[scalar-relativistic Hartree-Fock] an isolated pair of neutral Na and Re atoms, lowest electronic state found, spin-unrestricted (remark: unlike r2SCAN's): net number of unpaired spins (0.5 Å apart) = 4, net number of unpaired spins (1.5 Å apart) = 4, net number of unpaired spins (1.6 Å apart) = 4, net number of unpaired spins (2 Å apart) = 6, net number of unpaired spins (2.2 Å apart) = 6, net number of unpaired spins (2.4 Å apart) = 6
[DFT (r2SCAN)] oxygen vacancy (V_O) in low-density amorphous InGaZnO4 (ρ = 5.53 g/cm³), 168-atom sample no. 6, Fermi level at the conduction band minimum, against ½O2 (remark: a learned potential made the glass; not checked against measurements): formation energy at the most stable site (charge 0) = 2.45 eV
[r2SCAN with semicore states] In-Ga-Zn oxide (amorphous, 4:1:1 metal atomic ratio), O atom (bonded to 3 In and 1 Ga at 1.98 to 2.43 Å), defect-free, quenched sample 3 (remark: such values missed their lab check; a learned potential made the glass; the sign means little, as η is near 1): quadrupole coupling C_Q of ¹⁷O = -1.47 MHz
[PBEsol + Boltzmann transport with a constant mean free path] Sc5Sn3 (space group P63/mcm), r2SCAN structure (remark: not checked against measurements): transverse orbital magnetoresistance Δρ/ρ (averaged over three axes, with field times mean free path at 100 T nm) = 2.5 %, transverse orbital magnetoresistance Δρ/ρ (averaged over three axes, with field times mean free path at 1000 T nm) = 57 %, longitudinal orbital magnetoresistance Δρ/ρ (averaged over three axes, with field times mean free path at 100 T nm) = 1.0 %, longitudinal orbital magnetoresistance Δρ/ρ (averaged over three axes, with field times mean free path at 1000 T nm) = 19 %
[r2SCAN + Boltzmann transport with a constant mean free path] A15 V3Co, r2SCAN structure (remark: this method missed its lab check): apparent carrier density from the size of the mean Hall coefficient at 295 K = 5.89 ×10²² cm⁻³, Hall mobility at 295 K per nm of mean free path = 0.763 cm²/(V s)
[DFT (r2SCAN)] α-Al2O3 (space group R-3c), C on Al's site next to Cl on O's site, charge +2, C1 symmetry, local vibrational mode: the 2nd highest of 3: share of the mode's kinetic energy (on the defect's C) = 0.74, share of the mode's kinetic energy (on an O 1.29 Å from the defect's C, the higher in share of 2 such) = 0.12, share of the mode's kinetic energy (on an O 1.29 Å from the defect's C, the lower in share of 2 such) = 0.12, angle of the motion from the c axis (for the defect's C) = 90 degrees
[rev-vdW-DF2] Al(C2H5)2I adsorbate on γ-phase TiAl(110) with Al termination (remark: some starts fell apart, so it may be short-lived): shortest bond from adsorbate Al to surface Al = 2.61 Å, shortest bond from adsorbate Al to surface Ti = 2.85 Å, shortest bond from adsorbate C to surface Al = 2.23 Å, shortest bond from adsorbate I to surface Al = 2.74 Å, longest Al-C bond length within the adsorbate = 2.24 Å, longest C-C bond length within the adsorbate = 1.53 Å
[rev-vdW-DF2] Al(acac)Cl2 adsorbed on Al/Ir-terminated IrAl(110), acac: acetylacetonate (remark: some starts fell apart, so it may be short-lived): shortest bond from adsorbate Al to surface Al = 3.13 Å, shortest bond from adsorbate C to surface Ir = 2.16 Å, shortest bond from adsorbate O to surface Al = 1.90 Å, shortest bond from adsorbate Cl to surface Ir = 2.64 Å, longest C-C bond length within the adsorbate = 1.52 Å, Al-O bond length within the adsorbate = 1.80 Å
[RPBE//rev-vdW-DF2] reaction MoCp2Cl2* + Al(CH3)2* → MoCp2Cl* + Al(CH3)2Cl* on Mo(110) (remark: this method puts whole depositions too far uphill): reaction energy (each species adsorbed separately) = -2.03 eV
[DFT (PBEsol)] α-cristobalite SiO2(101) with 4.9 single silanols per nm², band of the bend of OH bonded to Si (the 3rd highest in wavenumber of 3 such; one mode per cell) at the reacting site after the step O-H* + SiMe2(NMe2)2 → O-SiMe(NMe2)2* + CH4, 1.6 nm² cell (remark: such values missed their lab check in r2SCAN+rVV10; the product may have lower forms; less sure, as it couples to atoms that were held): harmonic wavenumber = 908 cm-1
[harmonic transition-state theory on RPBE//rev-vdW-DF2] fragmentation of surface-bound CH3NCH into surface-bound CH3N and CH on the Si-terminated (021) plane of C49-type TiSi2 (a shortest, b longest): log10 of the forward rate constant in s⁻¹ (200 °C) = 3.7, log10 of the forward rate constant in s⁻¹ (300 °C) = 5.3, log10 of the forward rate constant in s⁻¹ (400 °C) = 6.4, log10 of the backward rate constant in s⁻¹ (300 °C, per site at unit coverages) = -2.3
[PBEsol + Boltzmann transport with a constant mean free path] La2RhSi3 (space group P6/mmm), r2SCAN structure (remark: the same calculation in r2SCAN missed its lab check): ordinary weak-field Hall coefficient at 295 K (negative if electron-like) (field along a) = -1.29 ×10⁻¹⁰ m³/C, ordinary weak-field Hall coefficient at 295 K (negative if electron-like) (field along c) = 24.4 ×10⁻¹⁰ m³/C, ordinary weak-field Hall coefficient at 295 K (negative if electron-like) (averaged over directions) = 7.28 ×10⁻¹⁰ m³/C